Simulation summary

When a neutral Si vacancy (3-fold site) in ScCoTiSi2 [C2/m] (30-atom cell) is calculated with HSE06, the near-Fermi-level density of states (DOS, window half-width ≈ 0.4 eV) is 0.434 states/eV per atom.

We ran r2SCAN on a Ta-on-Zr substitution in LaSiZr [P4/nmm, no. 129] (1 in 8) and found that its near-Fermi-level density of states (DOS, window half-width ≈ 0.4 eV) is 1.041 states/eV per atom.

We ran PBEsol on a neutral Ag-on-Au antisite defect (site 7 of 7) in Ag3Au13 [Amm2, no. 38] (32-atom cell) and found that its near-Fermi-level density of states (DOS, window half-width ≈ 0.4 eV) is 0.287 states/eV per atom.

When MnO8Sb2Sn [Cmmm, no. 65] is calculated with PBEsol+U (remark: not the ground state), the near-Fermi-level density of states (DOS, window half-width ≈ 0.4 eV) is 0.135 states/eV per atom, the degree of spin polarisation around EF is 92.06 % and the largest on-site spin moment is 4.576 Bohr magnetons.

When an Ag-on-In substitution in InPd2Zr3 [P4/mmm, no. 123] (1 in 4) is calculated with PBEsol, the near-Fermi-level density of states (DOS, window half-width ≈ 0.4 eV) is 0.958 states/eV per atom.

We ran HSE06 on neutral interstitial Y in CS4Se3Y8 [R-3m, no. 166] (32-atom cell) and found that its near-Fermi-level density of states (DOS, window half-width ≈ 0.4 eV) is 0.324 states/eV per atom.

When ScTi5Zn7 [R3m] is calculated with PBEsol, the near-Fermi-level density of states (DOS, window half-width ≈ 0.4 eV) is 0.945 states/eV per atom, the degree of spin polarisation around EF is -6.08 %, the largest on-site spin moment is 1.069 Bohr magnetons and the ΔH_mix relative to Sc6Zn7 (R-3m) and Ti6Zn7 (R-3m) is 19.39 meV atom⁻¹.

When a Fe-on-Pt substitution (next to 12 Pt) in CrPt7 [Fm-3m, no. 225] (14.3% Fe) is calculated with r2SCAN, the near-Fermi-level density of states (DOS, window half-width ≈ 0.4 eV) is 0.887 states/eV per atom, the degree of spin polarisation around EF is 16.60 %, the net μ_spin per cell is 8.216 Bohr magnetons and the largest on-site spin moment is 3.605 Bohr magnetons.

We ran r2SCAN on a neutral Au-site vacancy (site 1 of 7) in Au14CuIn [Amm2, no. 38] (32-atom cell) and found that its near-Fermi-level density of states (DOS, window half-width ≈ 0.4 eV) is 0.281 states/eV per atom.

We ran HSE06 on Mn3ZnC2 [P63/mmc] and found that its near-Fermi-level density of states (DOS, window half-width ≈ 0.4 eV) is 0.281 states/eV per atom, its degree of spin polarisation around EF is 0.72 % and its largest on-site spin moment is 3.053 Bohr magnetons.

We ran rVV10 on As4CaCo6 [P-6m2, no. 187] and found that its near-Fermi-level density of states (DOS, window half-width ≈ 0.4 eV) is 0.710 states/eV per atom.

We ran PBEsol on a Bi-on-Ti substitution in D019 InTi3 [P6_3/mmc, no. 194] (1 in 18) (remark: doubtful: the average over energy may be far from the value at the Fermi level itself, and can even change the other way) and found that its near-Fermi-level density of states (DOS, window half-width ≈ 0.4 eV) is 1.231 states/eV per atom.